{"formula": "CrVO4-type InPO4", "sg": "Cmcm", "case": "Ge substituting for In, 1 in 6", "xc": "hybrid DFT (HSE06)", "computed max. energy gap near EF [eV]": 2.119, "computed electronic gap between occupied and empty levels [eV]": 0.992, "net spin magnetic moment per cell [μB]": 1, "maximum local spin moment [μB]": 0.295, "experiment": "undoped InPO4 (orthorhombic, Cmcm): band gap = 4.5 eV"}
{"formula": "ordered Mg0.5Zn0.5O", "sg": "#65", "case": "neutral Zn vacancy (VZn) (site 2 of 2), 24-atom cell", "xc": "hybrid DFT (HSE06)", "remark": "doubtful: the moment doesn't fit the electron count, so bands are partly filled on this k-mesh", "computed max. energy gap near EF [eV]": 2.342, "computed electronic gap between occupied and empty levels [eV]": 0.000, "net spin magnetic moment per cell [μB]": 1, "maximum local spin moment [μB]": 0.196, "experiment": "Mg0.5Zn0.5O (alloy): band gap = 4.5 eV (film)"}
{"formula": "Mg7PTe8", "sg": "Fmm2", "case": "close pair", "xc": "TASK", "computed max. energy gap near EF [eV]": 1.037, "computed electronic gap between occupied and empty levels [eV]": 1.037}
{"formula": "Sc3In3Al2N8", "sg": "#156", "case": "neutral Sc-on-Al antisite defect (ScAl) (site 1 of 2), 32-atom cell", "xc": "GW (G0W0 from r²SCAN)", "computed max. energy gap near EF [eV]": 2.824, "computed electronic gap between occupied and empty levels [eV]": 2.824}
{"formula": "brownmillerite Ca2Al2O5", "xc": "MS-PBEl", "computed max. energy gap near EF [eV]": 4.215, "computed electronic gap between occupied and empty levels [eV]": 4.215}
{"formula": "LaY5N6", "sg": "#12", "xc": "PBE0-1/3", "computed max. energy gap near EF [eV]": 2.283, "computed electronic gap between occupied and empty levels [eV]": 2.283}
{"formula": "Rb2Li4SbBi", "sg": "#25", "case": "neutral Li-on-Sb antisite defect (LiSb), 32-atom cell", "xc": "hybrid DFT (HSE06)", "computed max. energy gap near EF [eV]": 0.345, "computed electronic gap between occupied and empty levels [eV]": 0.000, "net spin magnetic moment per cell [μB]": 2, "maximum local spin moment [μB]": 0.039}
{"formula": "In2Ga6Se7S", "sg": "#156", "case": "Cl-on-Se substitution (ClSe) (site 3 of 7), 1 in 21", "xc": "PBEsol+D3(BJ)", "computed max. energy gap near EF [eV]": 0.631, "computed electronic gap between occupied and empty levels [eV]": 0.000}
{"formula": "SrTa4O11", "sg": "#182", "case": "Sb-on-Ta substitution (SbTa) (site 1 of 2), 1 in 8", "xc": "DFT (r2SCAN)", "computed max. energy gap near EF [eV]": 4.115, "computed electronic gap between occupied and empty levels [eV]": 4.115}
{"formula": "Ga4Te2SeS", "case": "neutral Ga vacancy (VGa) (site 6 of 8) in a sheet, 32-atom cell", "xc": "PBEsol+D3", "remark": "doubtful", "computed max. energy gap near EF [eV]": 0.521}
{"formula": "Ca2Al2Se5", "sg": "P-3m1", "case": "P substituting for Se (6-fold site), 1 in 20", "xc": "r²SCAN+D4", "remark": "doubtful: the moment doesn't fit the electron count, so bands are partly filled on this k-mesh", "computed max. energy gap near EF [eV]": 0.906, "computed electronic gap between occupied and empty levels [eV]": 0.000}
{"formula": "InAl3P3As", "sg": "#5", "xc": "hybrid DFT (HSE06)", "computed max. energy gap near EF [eV]": 1.573, "computed electronic gap between occupied and empty levels [eV]": 1.573}
{"formula": "Ga9TeSe5S3", "sg": "#143", "case": "far pair", "xc": "evGW0@PBEsol", "computed max. energy gap near EF [eV]": 1.836, "computed electronic gap between occupied and empty levels [eV]": 1.836}
{"formula": "SnGe2Si9", "sg": "#8", "case": "Pb-on-Sn substitution (PbSn), 1 in 4", "xc": "DFT (r2SCAN)", "computed max. energy gap near EF [eV]": 0.441, "computed electronic gap between occupied and empty levels [eV]": 0.441}
{"formula": "YScGa2N4", "sg": "#10", "xc": "MS-B86bl", "computed max. energy gap near EF [eV]": 1.695, "computed electronic gap between occupied and empty levels [eV]": 1.695}
{"formula": "Zr2Sn3S7Se3", "sg": "P1", "case": "Sb substituting for Zr (next to 6 S), 1 in 4", "xc": "HSE06+D3(BJ)", "computed max. energy gap near EF [eV]": 0.325, "computed electronic gap between occupied and empty levels [eV]": 0.000}